Calculated properties

When LiAlSiGeO6 in P2 (under biaxial strain of +1% in the (010) plane) is calculated with HSE06, the longest distance from Li to its first shell of neighbours is 2.027 Å and the strain normal to the (010) plane is -1.441 %.

When Li2SnGeS4 in Cm (under biaxial strain of -1% in the (100) plane) is calculated with HSE06, the longest distance from Li to its first shell of neighbours is 2.474 Å and the strain normal to the (100) plane is 0.877 %.

When SrCa5Pt3Li3 in Cm (pressure: 1 GPa) is calculated with r²SCAN, the longest distance from Li to its first shell of neighbours is 2.464 Å and the change in volume is -4.023 %.

We ran PBEsol on Li2NiBr5 in Cm (under biaxial strain of -0.8% in the (010) plane) and found that its longest distance from Li to its first shell of neighbours is 2.699 Å and its strain normal to the (010) plane is 1.129 %.

When Li9BiSb2 in Immm (-1.5% biaxial strain in the (001) plane) is calculated with HSE06, the longest distance from Li to its first shell of neighbours is 3.298 Å and the strain normal to the (001) plane is 0.246 %.

We ran PBEsol on LiHTe in Pmc21 and found that its longest distance from Li to its first shell of neighbours is 2.803 Å.

When Li4CrFe3O8 in P2/m (-1.6% biaxial strain in the (001) plane) is calculated with r²SCAN, the longest distance from Li to its first shell of neighbours is 2.133 Å and the strain normal to the (001) plane is 0.824 %.

When LiScTaCoCu2Al3 in Pm (-0.8% biaxial strain in the (001) plane) is calculated with r²SCAN, the longest distance from Li to its first shell of neighbours is 3.024 Å and the strain normal to the (001) plane is 0.821 %.